Computed values

When Be substituting for B in Li₂AlBS₄ in I4̄, #82 (1 out of 8) is calculated with SevenNet-l3i5 (machine-learned potential), the substitution energy E_sub is -1.0 eV.
We ran r2SCAN on a neutral missing Al atom (site 1 of 4) in BaAl₄Se₇ in Pc, #7 (24-atom cell, chemical potentials of the pure elements) and found that its energy of formation is 4.1 eV.